DFT results

HSE06 on r2SCAN+rVV10 geometries predicts that monolayer MoS2 on a polar monolayer of α-In2Se3 (√7×√7 on 2×2 cells, rotated by 19°, the polar layer strained to fit, the polar layer's dipole away from MoS2, which lies on its sixfold side) (remark: not checked against measurements) has an E_V − E_vac for MoS2 (E_vac taken beneath the polar layer) of -5.151 eV, a conduction band offset of MoS2 relative to the polar layer of 1.436 eV and an E_CB of MoS2 on the vacuum scale (zero in the vacuum beneath the polar layer) of -2.984 eV.